## gas-phase atomization of PdS to Pd + S
B2GP-PLYP-D3(BJ)//ωB97X-D3(BJ) results
remark: not checked against measurements
BDE(0 K): 2.72 eV

## the gas-phase dissociation SiCl2Br → SiCl2 + Br
PBE0-D3(BJ)//ωB97X-D3(BJ) results
remark: not checked against measurements
BDE(0 K): 2.33 eV

## gas-phase dissociation RhCp(C2Me2) → RhCp + MeC≡CMe, C2Me2: 2-butyne
r²SCAN-D4//ωB97X-D3(BJ) results
remark: not checked against measurements
BDE(0 K): 2.89 eV

## the gas-phase dissociation LaH2(OH) → LaH(OH) + H
r²SCAN-D4//ωB97X-D3(BJ) results
remark: not checked against measurements
BDE(0 K): 2.75 eV